DFT-r2SCAN predicts that an In atom (bonded to 5 O; 2.97 Å from the defect) at interstitial H (charge +1; as a hydroxyl; nearest metals In at 2.6 Å, Zn at 2.7 Å, In at 2.8 Å, Zn at 2.9 Å and In at 3.0 Å) in amorphous In-Ga-Zn oxide (In:Ga:Zn = 1:2:1) (remark: such values missed their lab check, which had only other elements; a learned potential made the glass; the sign means little, as η is near 1) has a ¹¹⁵In quadrupolar coupling constant C_Q of -261 MHz and a quadrupolar asymmetry of 0.97.